Computed values

Formula & Symmetry & Case & Theory & Remark & Result & measured \\
\hline
Mg_B in free-standing monolayer h-BN & - & - & r2SCAN+rVV10 with spin–orbit coupling & such values missed their lab check & transition level above valence band (+1/0) -0.30 eV; transition level relative to the vacuum level (+1/0) -6.34 eV; transition level above valence band (0/-1) 1.60 eV; transition level relative to the vacuum level (0/-1) -4.44 eV & - \\
diamond cubic silicon & #227 & substitutional technetium impurity, ground-state configuration in each charge state & DD-r2SCAN & - & transition level above valence band (0/-1) 0.42 eV; pressure coefficient of the transition level's height above the valence band (0/-1) -10 meV/GPa; pressure coefficient of the transition level's depth below the conduction band (0/-1) -7 meV/GPa & Si (Fd-3m): defect level below the conduction band 0.07 eV (for Tc, acceptor) \\
ceria (cerium dioxide) & - & substitutional gallium impurity at the cerium site & r2SCAN with HSE06 band edges & r2SCAN misplaces the host's 4f levels; the host's gap may be too narrow; the carriers probably lie mostly on the host's atoms; this method missed its lab check & transition level above valence band (+3/+2) 0.56 eV; transition level below conduction band (+3/+2) 3.07 eV; transition level above valence band (+2/+1) 0.98 eV; transition level below conduction band (+2/+1) 2.65 eV; transition level above valence band (+1/-1) 1.47 eV; transition level below conduction band (+1/-1) 2.16 eV & - \\
cubic Sc2O3 & Ia-3 & As on O's site & HSE06 & an unsure finite-size correction; a charge may not be stable; the host's gap may be too narrow; not checked against measurements & transition level above valence band (+5/+4) 1.86 eV; transition level below conduction band (+5/+4) 3.85 eV & - \\
cubic indium(III) oxide & - & complex formed by a substitutional nitrogen impurity at the oxygen site and an indium monovacancy, ground-state configuration in each charge state & HSE06 & its two charges lie on unlike sites or axes; not checked against measurements & transition level above valence band (+4/+2) 0.99 eV & - \\
baddeleyite-type hafnia & - & interstitial boron atom, N↑ − N↓ equivalent to 1 μB at q = +2 and 0 μB at q = +1, higher-lying local minimum at q = +2 & DD-r2SCAN & one charge is never the lowest (negative U) & transition level above valence band (+2/+1) 3.56 eV; transition level below conduction band (+2/+1) 3.02 eV & - \\
3R-MoS2 & R3m & Sn on Mo's site & G₀W₀@r2SCAN + r2SCAN+rVV10 relaxation energies & not converged with the cell's size; not checked against measurements & transition level above valence band (-1/-2) 0.88 eV & - \\
α-quartz silica & - & complex formed by a substitutional fluorine impurity at the oxygen site and a substitutional fluorine impurity at the oxygen site, ground-state configuration in each charge state & r²SCAN & the pair may not be bound; its two charges lie on unlike sites or axes; not checked against measurements & transition level above valence band (0/-2) 6.21 eV; pressure coefficient of the transition level's height above the valence band (0/-2) -31 meV/GPa; pressure coefficient of the transition level's depth below the conduction band (0/-2) 124 meV/GPa & - \\
an extra Ru atom in hydrogenated amorphous silicon nitride (SiN:H) with 20% H & - & mean over cells' lowest sites & HSE06 on r2SCAN geometries & not checked against measurements; the glass is a bond-switching model & transition level above valence band (+2/+1) 1.51 eV; transition level above valence band (+1/0) 1.97 eV; transition level above valence band (0/-1) 3.10 eV & - \\
α-gallium nitride & - & complex formed by a substitutional aluminum impurity at the gallium site and an interstitial hydrogen atom, ground-state configuration in each charge state & DD-r2SCAN & not checked against measurements & transition level above valence band (+1/-1) 2.97 eV; pressure coefficient of the transition level's height above the valence band (+1/-1) -10 meV/GPa; pressure coefficient of the transition level's depth below the conduction band (+1/-1) 48 meV/GPa & - \\
ZrO2 & Pca21 & Se on O's site, on the 4a site with 3 Zr + 1 O neighbours at a mean 2.23 Å & G₀W₀@r2SCAN + r2SCAN relaxation energies & the host's gap may be too narrow; the carriers probably lie mostly on the host's atoms; not converged with the cell's size; not checked against measurements & transition level above valence band (+2/0) 2.06 eV & - \\
hexagonal La2O3 & P-3m1 & interstitial Ni & HSE06 & a lower state may be missing; less sure for a partly filled d or f shell; r2SCAN misplaces the host's 4f levels; the host's gap may be too narrow; this method missed its lab check & transition level above valence band (+3/+2) 0.48 eV; transition level below conduction band (+3/+2) 4.79 eV; transition level above valence band (+2/+1) 2.57 eV; transition level below conduction band (+2/+1) 2.71 eV; transition level above valence band (+1/0) 3.18 eV; transition level below conduction band (+1/0) 2.09 eV & - \\
3C-SiC & F-43m & interstitial Ta & DD-RSH-CAM & a lower state may be missing; spin-orbit coupling matters here, and is left out; less sure for a partly filled d or f shell; a charge may not be stable; this method missed its lab check & transition level above valence band (+4/+3) 0.69 eV; transition level below conduction band (+4/+3) 1.75 eV & - \\
C-doped puckered SnS monolayer, C on the S sublattice, free-standing & - & - & r2SCAN+rVV10 with spin–orbit coupling & an unsure charge correction; such values missed their lab check & transition level above valence band (+2/+1) -0.11 eV; transition level below conduction band (+2/+1) 1.89 eV; transition level relative to the vacuum level (+2/+1) -5.07 eV; transition level above valence band (-1/-2) 1.31 eV; transition level below conduction band (-1/-2) 0.48 eV; transition level relative to the vacuum level (-1/-2) -3.65 eV & - \\
YAG garnet & - & substitutional nitrogen impurity at the oxygen site & r2SCAN with HSE06 band edges & an unsure finite-size correction; the host's gap may be too narrow; this method missed its lab check & transition level above valence band (+4/+1) 1.44 eV; transition level below conduction band (+4/+1) 4.81 eV & - \\
Sb-for-W substitution in a freestanding 2H-phase WSe2 monolayer & - & - & dielectric-dependent range-separated hybrid r2SCAN & such values missed their lab check & transition level above valence band (+1/0) 0.37 eV; transition level below conduction band (+1/0) 2.20 eV; transition level relative to the vacuum level (+1/0) -5.39 eV; transition level above valence band (0/-1) 1.31 eV; transition level below conduction band (0/-1) 1.27 eV; transition level relative to the vacuum level (0/-1) -4.46 eV & - \\